Simulation summary

Q: What does optB86b-vdW give for a nanosheet of InSbSe2Te (fixed BiSbSe2Te cell) (remark: doubtful)?
A: The ionization potential (IP) is 5.85 eV.